Pt4SiGe3 [Pm] by DFT (PBEsol) → atomic volume 15.9 A^3/atom
rock-salt MnTe [Fm-3m] by DFT (PBEsol) (remark: not the ground state) → magnetization M 2.14 Bohr magnetons per atom
hexagonal Y2InGaS6 [P-6m2, no. 187], at p = 6 GPa by revTPSS → atomic volume 22.2 A^3/atom
L10 NiCu by DFT (PBE) → average electron speed at the Fermi level 2.984 10⁵ m/s